AlCr8Nb3 in R3m by DFT-r2SCAN (remark: metallic, and in good metals electrons carry most of the heat) => bulk/shear modulus ratio 2.59, longitudinal wave velocity 6.88 km/s, transverse sound velocity 3.47 km/s, average sound velocity 3.89 km/s, T_D 487 K, glass limit of κ_lat 1.4 W/mK
RhPtSe4 in C2/m by r2SCAN+rVV10 => mean imaginary dielectric constant ε₂ due to interband transitions at wavelengths of 800 to 2500 nm 21